DFT results

KGdGeS4 in P21
functional: r2SCAN+rVV10
calculated density: 3.76 g/cm^3
energy above the convex hull of competing phases: -23 meV per atom
crystal binding energy relative to isolated atoms: 4.54 eV/atom

ordered FeTe0.5Se1.5 in Pm
functional: r2SCAN
calculated density: 7.46 g/cm^3
crystal binding energy relative to isolated atoms: 3.41 eV/atom

OsFeHf2 in Fm-3m
functional: r2SCAN
calculated density: 15.26 g/cm^3
energy above the convex hull of competing phases: 24 meV per atom
crystal binding energy relative to isolated atoms: 6.84 eV/atom
Fermi-level density of states: 0.30 per eV per atom

LiBaBi in P63/mmc
functional: r2SCAN
calculated density: 5.81 g/cm^3
energy above the convex hull of competing phases: -67 meV per atom
crystal binding energy relative to isolated atoms: 3.00 eV/atom

CoLiPO4 in Cmcm
functional: PBE
calculated density: 3.77 g/cm^3
energy above the convex hull of competing phases: 42 meV per atom
crystal binding energy relative to isolated atoms: 5.07 eV/atom

NaCuFeF6 in C2/c
functional: PBE
calculated density: 3.73 g/cm^3
crystal binding energy relative to isolated atoms: 3.90 eV/atom

PdRhCo6 in P-6m2
functional: r2SCAN
calculated density: 9.93 g/cm^3
energy above the convex hull of competing phases: 25 meV per atom
crystal binding energy relative to isolated atoms: 4.72 eV/atom
Fermi-level density of states: 0.82 per eV per atom

Al2BeGd2Li in C2/m
functional: r2SCAN
calculated density: 5.43 g/cm^3
energy above the convex hull of competing phases: 133 meV per atom
crystal binding energy relative to isolated atoms: 3.65 eV/atom
Fermi-level density of states: 0.39 per eV per atom

Cu2LaCaO4 in I-42m
functional: PBE
calculated density: 5.89 g/cm^3
energy above the convex hull of competing phases: 85 meV per atom
crystal binding energy relative to isolated atoms: 5.17 eV/atom
Fermi-level density of states: 0.15 per eV per atom

Ni5Rb2Se5 in Pmmm
functional: r2SCAN
calculated density: 5.64 g/cm^3
energy above the convex hull of competing phases: 153 meV per atom
crystal binding energy relative to isolated atoms: 3.59 eV/atom
Fermi-level density of states: 0.66 per eV per atom

Fe3NiLi4O8 in C2/m
functional: r2SCAN
calculated density: 4.46 g/cm^3
crystal binding energy relative to isolated atoms: 4.76 eV/atom

BaRa2Na3P3 in P63/mcm
functional: r2SCAN+rVV10
calculated density: 4.71 g/cm^3
energy above the convex hull of competing phases: 43 meV per atom
crystal binding energy relative to isolated atoms: 3.05 eV/atom

Fe4LuP2 in P42/mnm
functional: r2SCAN
calculated density: 8.10 g/cm^3
energy above the convex hull of competing phases: 34 meV per atom
crystal binding energy relative to isolated atoms: 4.88 eV/atom
Fermi-level density of states: 0.54 per eV per atom

CaB2O4 in C2
functional: r2SCAN
calculated density: 3.32 g/cm^3
energy above the convex hull of competing phases: 48 meV per atom
crystal binding energy relative to isolated atoms: 6.58 eV/atom
observed: CaB2O4 (II, Pccn): density = 2.885 g/cm³ (high-pressure form made at 12-15 kbar)

Pb6NdLi2 in F-43m
functional: r2SCAN
calculated density: 9.16 g/cm^3
energy above the convex hull of competing phases: 126 meV per atom
Fermi-level density of states: 0.42 per eV per atom

AlNi3Cs4O8 in P-4
functional: r2SCAN
calculated density: 5.14 g/cm^3
energy above the convex hull of competing phases: 104 meV per atom
crystal binding energy relative to isolated atoms: 4.27 eV/atom